First-principles data

At the DFT-r2SCAN level, Si at the Σ13 (320)[001] STGB in fcc Cu (substitutional at a Cu site 1.7 Å from the GB plane, one solute per 0.69 nm²) (remark: this method missed its lab check) shows a segregation energy from a substitutional site in bulk Cu (negative if bound) of -0.03 eV.